Q: What does r²SCAN shifted to the HSE06 gap give for lithium aluminum hexahydride (R3̄, no. 148)?
A: The n(E ⊥ c) at 589 nm is 1.88 and the refractive index for 589 nm light polarised parallel to the c-axis is 1.86.

Task: estimate the r²SCAN shifted to the HSE06 gap result for K₂SrPbF₈ (P2/m, no. 10).
Answer: refractive index n for 589 nm light polarised at 38° to the c axis 1.51, RI at 589 nm (vibration direction 42° from a) 1.54 and n (E ∥ b, λ = 589 nm) 1.54

Task: estimate the r²SCAN shifted to the HSE06 gap result for Gd₄O₄Se₃ (Amm2, no. 38).
Answer: n (E ∥ a, λ = 589 nm) 4.72, n (E ∥ b, λ = 589 nm) 2.45 and refractive index for 589 nm light polarised parallel to the c-axis 2.34

Q: What does r²SCAN shifted to the HSE06 gap give for Am(OH)₃ (P6₃/m, no. 176)?
A: The n(E ⊥ c) at 589 nm is 1.79 and the refractive index for 589 nm light polarised parallel to the c-axis is 1.93.

Q: What does r²SCAN+rVV10 shifted to the HSE06 gap give for C₅H₉DyN₂O₈ (C222₁, no. 20)?
A: The n (E ∥ a, λ = 589 nm) is 1.61, the n (E ∥ b, λ = 589 nm) is 1.63 and the refractive index for 589 nm light polarised parallel to the c-axis is 1.57.

Q: What does r²SCAN+rVV10 shifted to the HSE06 gap give for NaHg₂TcO₄ (I4̄m2, no. 119)?
A: The n(E ⊥ c) at 589 nm is 2.25 and the refractive index for 589 nm light polarised parallel to the c-axis is 2.33.

Task: estimate the r²SCAN+rVV10 shifted to the HSE06 gap result for diselenium pentoxide (P2₁/c, no. 14).
Answer: RI at 589 nm (vibration direction 29° from a) 1.83, n (E ∥ b, λ = 589 nm) 1.98 and refractive index n for 589 nm light polarised at 27° to the c axis 2.01

Q: What does r²SCAN+rVV10 shifted to the HSE06 gap give for C17H17NO3 (P21/m)?
A: The n (E ∥ b, λ = 589 nm) is 1.55, the RI at 589 nm (vibration direction 22° from a) is 2.00 and the refractive index n for 589 nm light polarised at 42° to the c axis is 2.16.

Q: What does r²SCAN+U shifted to the HSE06 gap give for erbium manganite (Pnma, no. 62)?
A: The n (E ∥ a, λ = 589 nm) is 2.37, the n (E ∥ b, λ = 589 nm) is 2.25 and the refractive index for 589 nm light polarised parallel to the c-axis is 2.48.

Task: estimate the r²SCAN+rVV10 shifted to the HSE06 gap result for C₁₄H₁₃AgClN₅O₄ (P2₁/m, no. 11).
Answer: refractive index n for 589 nm light polarised at 39° to the c axis 1.61, n (E ∥ b, λ = 589 nm) 1.82 and RI at 589 nm (vibration direction 31° from a) 2.27

Q: What does r²SCAN+rVV10 shifted to the HSE06 gap give for KLi₂(OH)₃ (P2₁/m, no. 11)?
A: The n (E ∥ b, λ = 589 nm) is 1.53, the refractive index at 589 nm normal to the ab plane is 1.56 and the n (E ∥ a, λ = 589 nm) is 1.56.

Task: estimate the r²SCAN+rVV10 shifted to the HSE06 gap result for Tl2GeI2Cl2 (I4/mmm).
Answer: n(E ⊥ c) at 589 nm 2.92 and refractive index for 589 nm light polarised parallel to the c-axis 2.89

Task: estimate the r²SCAN+U shifted to the HSE06 gap result for rutile NiF2 (P42/mnm).
Answer: n(E ⊥ c) at 589 nm 1.56 and refractive index for 589 nm light polarised parallel to the c-axis 1.58
Experimentally, it has a refractive index of 1.526 (tetragonal, at 589 nm, in the basal plane) and a refractive index of 1.561 (at 589 nm, along c).

Q: What does r²SCAN+U shifted to the HSE06 gap give for CsCrV2O7 (P2/c)?
A: The refractive index n for 589 nm light polarised at 48° to the c axis is 2.11, the RI at 589 nm (vibration direction 37° from a) is 2.20 and the n (E ∥ b, λ = 589 nm) is 2.31.

Q: What does r²SCAN+U shifted to the HSE06 gap give for Ce₂SCl₄ (C2/c, no. 15)?
A: The n (E ∥ b, λ = 589 nm) is 1.94, the n (E ∥ a, λ = 589 nm) is 1.97 and the refractive index at 589 nm normal to the ab plane is 2.00.

Task: estimate the r²SCAN shifted to the HSE06 gap result for MgTaF6 (C2/m).
Answer: n(589 nm) nearly ⊥ bc 1.47, refractive index n for 589 nm light polarised at 4° to the c axis 1.48 and n (E ∥ b, λ = 589 nm) 1.48

Task: estimate the r²SCAN+rVV10 shifted to the HSE06 gap result for Ta₃SeBr₄Cl₃ (P3m1, no. 156).
Answer: n(E ⊥ c) at 589 nm 2.23 and refractive index for 589 nm light polarised parallel to the c-axis 2.46

Task: estimate the r²SCAN shifted to the HSE06 gap result for Ca3Cd3PdO8 (R-3m).
Answer: n(E ⊥ c) at 589 nm 2.15 and refractive index for 589 nm light polarised parallel to the c-axis 2.10

Q: What does r²SCAN+rVV10 shifted to the HSE06 gap give for Cs3RbK2Bi2 (P3m1)?
A: The n(E ⊥ c) at 589 nm is 1.46 and the refractive index for 589 nm light polarised parallel to the c-axis is 2.36.

Q: What does r²SCAN+rVV10 shifted to the HSE06 gap give for MgZnTe2 (Pna21)?
A: The n (E ∥ a, λ = 589 nm) is 2.67, the n (E ∥ b, λ = 589 nm) is 2.67 and the refractive index for 589 nm light polarised parallel to the c-axis is 2.69.

Q: What does r²SCAN shifted to the HSE06 gap give for La₆TiGe₂S₁₄ (P3, no. 143)?
A: The n(E ⊥ c) at 589 nm is 2.71 and the refractive index for 589 nm light polarised parallel to the c-axis is 2.60.

Q: What does r²SCAN shifted to the HSE06 gap give for Rb₃Tl₃PbO₈ (R3̄m, no. 166)?
A: The n(E ⊥ c) at 589 nm is 2.22 and the refractive index for 589 nm light polarised parallel to the c-axis is 2.06.

Q: What does r²SCAN+U+rVV10 shifted to the HSE06 gap give for RbYCo₂Cl₈ (C2/m, no. 12)?
A: The n (E ∥ b, λ = 589 nm) is 1.71, the RI at 589 nm (vibration direction 27° from a) is 1.71 and the refractive index n for 589 nm light polarised at 17° to the c axis is 1.75.

Q: What does r²SCAN shifted to the HSE06 gap give for TlYBi₂O₆ (R3, no. 146)?
A: The n(E ⊥ c) at 589 nm is 2.42 and the refractive index for 589 nm light polarised parallel to the c-axis is 2.31.

Q: What does r²SCAN shifted to the HSE06 gap give for HgWO4 (C2/c)?
A: The n (E ∥ b, λ = 589 nm) is 2.14, the refractive index for 589 nm light polarised parallel to the c-axis is 2.15 and the index of refraction for 589 nm light polarized perpendicular to the bc-plane is 2.41.

Q: What does r²SCAN shifted to the HSE06 gap give for HgS2O7 (P21/c)?
A: The n (E ∥ b, λ = 589 nm) is 1.70, the refractive index n for 589 nm light polarised at 43° to the c axis is 1.70 and the RI at 589 nm (vibration direction 13° from a) is 1.72.

Task: estimate the r²SCAN+rVV10 shifted to the HSE06 gap result for Bi2MgSe4 (R-3m).
Answer: n(E ⊥ c) at 589 nm 4.45 and refractive index for 589 nm light polarised parallel to the c-axis 4.20

Task: estimate the r²SCAN+U shifted to the HSE06 gap result for MgCoMn₃O₈ (C2/m, no. 12).
Answer: refractive index at 589 nm nearly normal to the ab plane 2.05 and RI at 589 nm (vibration direction 6° from a) 2.41

Q: What does r²SCAN shifted to the HSE06 gap + SOC give for LaSc₃Te₆ (P2₁/m, no. 11)?
A: The n (E ∥ b, λ = 589 nm) is 3.91, the RI at 589 nm (vibration direction 47° from a) is 3.92 and the refractive index n for 589 nm light polarised at 28° to the c axis is 4.19.

Q: What does r²SCAN shifted to the HSE06 gap give for NaNd₂CuS₄ (Cmcm, no. 63)?
A: The n (E ∥ a, λ = 589 nm) is 2.61, the n (E ∥ b, λ = 589 nm) is 2.57 and the refractive index for 589 nm light polarised parallel to the c-axis is 2.73.

Task: estimate the r²SCAN+rVV10 shifted to the HSE06 gap result for Pa2I8Cl (C2/m).
Answer: refractive index at 589 nm nearly normal to the ab plane 2.00, RI at 589 nm (vibration direction 8° from a) 2.34 and n (E ∥ b, λ = 589 nm) 2.56

Q: What does r²SCAN+U shifted to the HSE06 gap give for MnGa₂TeO₈ (Cmmm, no. 65)?
A: The n (E ∥ a, λ = 589 nm) is 2.31, the n (E ∥ b, λ = 589 nm) is 2.09 and the refractive index for 589 nm light polarised parallel to the c-axis is 2.31.